Simulation summary

PET-MAD-S 1.6+D3(BJ) (machine-learned potential) gives Sb substituting for Cd in CdHg2ZnS4 (space group P3m1) (1 in 4) a substitution energy E_sub of 2.43 eV.
rMS-RPBEl gives Pd substituting for Rh in RhPtCu6 (space group P4/mmm) (1 in 4) (remark: doubtful: it includes the strain energy of another functional's geometry) a substitution energy E_sub of -0.59 eV.
GGA-PBEsol gives SrAuCuSi2(100) surface (space group #119) (8.5 Å thick) an electronic density of states near the Fermi level (within about 0.2 eV) of 0.371 states/eV per atom.
GGA-PBEsol gives an I atom occupying a S lattice site (site 2 of 3) in a sheet of MoVS3Se (I doping level: 16.7%) an electronic density of states near the Fermi level (within about 0.4 eV) of 0.417 states/eV per atom.